DFT results

Within HSE06+SOC, rhombohedral MgCd4Te5 in R3m, no. 160 is found to have a ratio of electrical conductivity to relaxation time at 900 K without doping of 0.00034 ×10¹⁸ per Ω m s.
PrAuSn in P63mc was studied in HSE06, where its undoped electrical conductivity over relaxation time along the a axis at room temperature equals 53 ×10¹⁸ per Ω m s, its undoped electrical conductivity over relaxation time along the a axis at 600 K equals 57 ×10¹⁸ per Ω m s, its undoped electrical conductivity over relaxation time along the a axis at 900 K equals 63 ×10¹⁸ per Ω m s, its ratio of c-axis electrical conductivity to relaxation time at room temperature without doping equals 18 ×10¹⁸ per Ω m s, its ratio of c-axis electrical conductivity to relaxation time at 600 K without doping equals 20 ×10¹⁸ per Ω m s and its ratio of c-axis electrical conductivity to relaxation time at 900 K without doping equals 24 ×10¹⁸ per Ω m s.